{"formula": "melt-quenched amorphous Si₀.₈₇Al₀.₁₃O₁.₃₆N₀.₃₈", "xc": "r²SCAN+rVV10", "remark": "a learned potential made the glass", "Cahill-Pohl minimum thermal conductivity at 300 K [W/(m K)]": 1.2, "Cahill-Pohl minimum thermal conductivity at high temperature [W/(m K)]": 1.5, "longitudinal speed of sound [km/s]": 7.00, "transverse speed of sound [km/s]": 4.08}
{"formula": "melt-quenched amorphous Ge₅₀Si₆Sb₁₄S₃₀ (at.%)", "xc": "r²SCAN+rVV10", "remark": "a learned potential made the glass; its conductivities tend to be high", "Cahill-Pohl minimum thermal conductivity at 300 K [W/(m K)]": 0.49, "Cahill-Pohl minimum thermal conductivity at high temperature [W/(m K)]": 0.51, "longitudinal speed of sound [km/s]": 3.61, "transverse speed of sound [km/s]": 2.09}